Hydrogen in an interstitial position (Hᵢ) in anatase (O₂Ti) (charge state +1) was studied in DFT-r2SCAN, where its mean Bader charge per atom for 2 O atoms lying 2.9 Å from the defect center equals -1.17 e, its O Bader charge (one atom, 3.0 Å from the defect center) equals -1.17 e, its mean Bader charge per atom for 2 Ti atoms lying 3.2 Å from the defect center equals 2.33 e, its mean Bader charge per atom for 2 O atoms lying 3.2 Å from the defect center equals -1.16 e, its O Bader charge (one atom, 3.7 Å from the defect center) equals -1.16 e and its mean Bader charge per atom for 2 O atoms lying 4.0 Å from the defect center equals -1.15 e.
Within PBE0-D3(BJ)/SMD//B3LYP-D4, the aqueous reaction SiF3(CH3) + NH2OH → CH4 + SiF3(ONH2) (undissociated molecules at 1 mol/L in pure water, no explicit solvent) (remark: checked against only a few measurements) is found to have a reaction Gibbs energy Δ_rG at 25 °C of -56.2 kJ/mol.
Within DFT-r2SCAN, an O vacancy (charge +1; the missing O was bonded to 4 In; nearest metals In at 2.2 Å, In at 2.3 Å, In at 2.3 Å, Ga at 3.3 Å and Ga at 3.6 Å) in amorphous indium-gallium oxide (1:2 In:Ga) (remark: not checked against measurements; a learned potential made the glass; it may ionize in a larger cell; this form is never the stable one in HSE06) is found to have an rms EPR linewidth ΔB_rms (whole pattern, In, Ga and H hyperfine structure) of 293.0 mT, an RMS field spread σ_B of the whole In, Ga and H EPR hyperfine pattern about its center of gravity (largest single-nucleus contribution excluded) of 136.0 mT and a participation ratio (PR) of the spin density as a fraction of a roughly 180-atom cell of 0.071.
The reaction Ga(CH3COO)2* + F* + CH3COOH(g) → Ga(CH3COO)3* + HF(g) at a top Ga atom (originally bonded to 3 F and 2 O) on surface-fluorinated β-Ga₂O₃(010), 11.6 F nm⁻² (surface area of 1.37 nm² per cell) was studied in HSE06-D3(BJ)//r2SCAN+rVV10 (remark: not checked against measurements; a state may be metastable; the surface is metastable, as it has a lower form), where its energy of reaction for ligand uptake equals 0.27 eV.
Within LAK, Heusler Pt₂ScSn (r²SCAN geometry) (remark: the lattice has imaginary phonons at 295 K in one or more functionals) is found to have an average Fermi velocity of 7.42 ×10⁵ m/s.
a 5-layer stack of WSe2 in AbA BcB CaC BcB AbA stacking (anion positions in capital letters, lowest atomic plane first) was studied in r2SCAN+rVV10, where its interlayer spacing between layers 1 and 2 from the bottom (nearest atomic planes) equals 3.278 Å, its interlayer spacing between layers 2 and 3 from the bottom (nearest atomic planes) equals 3.270 Å, its interlayer spacing between layers 3 and 4 from the bottom (nearest atomic planes) equals 3.270 Å and its interlayer spacing between layers 4 and 5 from the bottom (nearest atomic planes) equals 3.278 Å.
a short-circuited Pt(001)/BaTiO₃(001)/Pt(001) capacitor with a tetragonal P4mm film (9 cation planes thick, ending in BaO, fcc Pt strained to fit the film, abrupt single-domain model, at the interface that the polarization points toward) was studied in r2SCAN+rVV10 (remark: not checked against measurements), where its interplanar distance from the film's interfacial cation layer to the nearest electrode plane equals 3.11 Å, its buckling of the first electrode layer equals 0.03 Å, its areal charge density σ of the nearer electrode half from Bader analysis equals -1.88 e/nm², its average net Bader charge of the outermost O in the film equals -1.22 e and its maximum height of the film's O atoms above its outermost cation plane equals -0.20 Å.
Dichlorobis(cyclopentadienyl)hafnium adsorbed on native copper oxide modeled as Cu₂O(100) with 5.6 bridging OH nm⁻² (A = 1.43 nm² per cell) was studied in transition-state theory on r2SCAN+rVV10 (remark: not checked against measurements), where its molecular desorption activation energy from the local Arrhenius slope at 250 °C equals 1.17 eV, its log10 of the pre-exponential for desorption of the adsorbed molecule without reaction, in s⁻¹, at 250 °C equals 18.5, its 150 °C rate constant for desorption as the intact molecule, as log10(k/s⁻¹) equals 4.5, its 250 °C rate constant for desorption as the intact molecule, as log10(k/s⁻¹) equals 7.2, its 350 °C rate constant for desorption as the intact molecule, as log10(k/s⁻¹) equals 9.0 and its 450 °C rate constant for desorption as the intact molecule, as log10(k/s⁻¹) equals 10.3.
a single Cu adatom at an Ge-substituted A-type step of Cu(111), with every second edge atom replaced by Ge was studied in transition-state theory on PBEsol with r2SCAN+rVV10's prefactor (remark: the same calculation in r2SCAN+rVV10 missed its lab check on barriers; the added element's arrangement is assumed; the prefactor is assumed, and may be tenfold off), where its k_ex,down per path (T = 25 °C) equals 8.8e+09 s⁻¹, its k_ex,down per path (T = 100 °C) equals 2.6e+10 s⁻¹ and its k_ex,down per path (T = 250 °C) equals 9.1e+10 s⁻¹.
the Σ3 (112)[1-10] symmetric tilt grain boundary in fcc Rh was studied in RPBE (remark: the same calculation in r2SCAN missed its lab check), where its GB energy equals 0.883 J/m^2.
Within DFT-r2SCAN, an O atom (bonded to 2 In and 1 Ga; to 3 In and 1 Ga without the defect; 3.61 Å from the defect) at interstitial H (charge +1; as a hydroxyl; nearest metals In at 2.6 Å, Zn at 2.6 Å, In at 2.7 Å, In at 2.8 Å and Ga at 3.2 Å) in amorphous In-Ga-Zn oxide (In:Ga:Zn = 4:1:1) (remark: such values missed their lab check; a learned potential made the glass) is found to have a nuclear quadrupole coupling constant C_Q of ¹⁷O of -3.29 MHz and a quadrupolar asymmetry of 0.82.
A C atom (bonded to H and C, and to 2 Ir of the surface; one of 2 alike) of intact adsorbed C2H2 on adsorbate-free Ir (111) facet (surface coverage 0.98 nm⁻²) was studied in RPBE ΔSCF on r2SCAN+rVV10 geometries (remark: not checked against measurements), where its C 1s core-level shift (CLS) referenced to gas-phase C₂H₂ (C bonded to H and C) after addition of the adsorbate-free substrate's work function equals -2.20 eV.
Within DFT-r2SCAN, silicon at the hafnium position (SiHf) in m-HfO₂ (minimum-energy configuration at every charge state) (remark: not checked against measurements) is found to have a V_rel (q = 0) of 0.7 Å3, a formation energy sensitivity to equibiaxial tensile strain in the (001) plane for the defect with charge 0, ∂E_form/∂ε of 91 meV/% and a formation energy change per unit tensile strain under [100] uniaxial stress, defect charge 0 of -40 meV/%.
an O vacancy occupied by two H in amorphous In-Zn oxide with In:Zn = 5:1 (site average) was studied in DD-PBE0 (remark: a learned potential made the glass; not checked against measurements), where its lowest single-jump barrier, M–H → M′–H, charge 0 equals 0.71 eV.
1/6[112̄](111) slip in Pt [Fm3̄m] was studied in LDA on r2SCAN geometries (remark: not checked against measurements), where its unstable SFE with out-of-plane relaxation only equals 345 mJ/m² and its generalised stacking fault energy at complete slip, with relaxation restricted to the normal direction equals 336 mJ/m².
Within DFT-PBEsol, Zr at the hcp Ru Σ7 (213̄0)[0001] symmetric tilt GB (areal solute density 1/0.61 nm⁻²) (remark: only its sign in r2SCAN was checked against measurements; the host has moments that may be an artifact) is found to have an effect of solute on work of separation, per solute atom, Rice-Wang (positive = cohesion-enhancing, negative = embrittling), without solute rearrangement to other surface sites of 0.29 eV.